Simulation summary

crystal, space group, method, result
CuTa2Se5, Cmcm, r2SCAN+rVV10, absolute value of the nuclear quadrupole coupling constant of tantalum 1361 MHz; highest-frequency Ta NQR line 277 MHz
Pd6ZnBi, P4/mmm, r²SCAN, absolute value of the nuclear quadrupole coupling constant of bismuth 56.4 MHz; highest-frequency Bi NQR line 9.40 MHz
AlMnSc2C, P4/mmm, r²SCAN, absolute value of the nuclear quadrupole coupling constant of manganese 98.0 MHz; highest-frequency Mn NQR line 29.4 MHz; main component V_zz of the EFG tensor at Al -1.14 ×10²¹ V/m²; EFG asymmetry parameter η at the Al site 0.00; absolute value of the nuclear quadrupole coupling constant of aluminum 4.05 MHz; highest-frequency Al NQR line 1.22 MHz
AlPt5Sc2, Pbam, r²SCAN, absolute value of the nuclear quadrupole coupling constant of aluminum 5.28 MHz; highest-frequency Al NQR line 1.42 MHz
Zn2Au9MgCa2, C222, r²SCAN, absolute value of the nuclear quadrupole coupling constant of magnesium 2.47 MHz; highest-frequency Mg NQR line 0.741 MHz
Pd5SrAs2, Immm, r²SCAN, absolute value of the nuclear quadrupole coupling constant of arsenic 76.6 MHz; highest-frequency As NQR line 43.6 MHz
Ga2PdLa, R-3m, r²SCAN, absolute value of the nuclear quadrupole coupling constant of palladium 24.5 MHz; highest-frequency Pd NQR line 7.34 MHz; main component V_zz of the EFG tensor at Ga 1.27 ×10²¹ V/m²; EFG asymmetry parameter η at the Ga site 0.00; absolute value of the nuclear quadrupole coupling constant of gallium 5.23 MHz; highest-frequency Ga NQR line 2.62 MHz
BiPd2Cs, Pmmn, r2SCAN+rVV10, absolute value of the nuclear quadrupole coupling constant of palladium 76.3 MHz; highest-frequency Pd NQR line 22.9 MHz; main component V_zz of the EFG tensor at Bi -9.26 ×10²¹ V/m²; EFG asymmetry parameter η at the Bi site 0.83; absolute value of the nuclear quadrupole coupling constant of bismuth 94.5 MHz; highest-frequency Bi NQR line 14.8 MHz